First-principles data

| Formula | System | Method | Remark | Energy of reaction for ligand uptake [eV] |
|---|---|---|---|---|
| fluorinated monoclinic ZrO2(-111), with 18.0 F per nm² | reaction Zr* + F* + Ga(NMe2)3(g) → Zr(NMe2)* + GaF(NMe2)2(g) at a top Zr atom (originally bonded to 6 F; already out on the surface, 6.4 Å from its lattice site), in a rebuilt form of the surface, 1.33 nm² cell | r2SCAN+rVV10 | not checked against measurements; includes a rearrangement of the surface; the surface has many rebuilt forms, and lower ones may exist; the surface is metastable, as it has a lower form | -0.01 |
| a-ZrF<sub>4</sub> | reaction Zr(hfac)2* + F* + Hhfac(g) → Zr(hfac)3* + HF(g) at a top Zr atom (originally bonded to 6 F), 1.39 nm² cell | HSE06-D3(BJ)//r2SCAN+rVV10 | not checked against measurements; a state may be metastable; crowded by its periodic images; one site of one small amorphous model | 1.01 |
| bare amorphous Al2O3 | reaction Al(OCH3)* + CH3OH(g) → Al(OCH3)2* + H* (on O) at a top Al atom (originally bonded to 3 O), 1.11 nm² cell | ωB97M-V//r2SCAN+rVV10 | not checked against measurements; one patch of a glass that a learned potential made | -2.03 |
| HfF4(100) with one added HfF4 unit | reaction HfH3* + F* + SiH4(g) → HfH4* + SiH3F(g) at the added Hf atom (originally bonded to 6 F), 1.52 nm² cell | r2SCAN+rVV10 | not checked against measurements | 0.39 |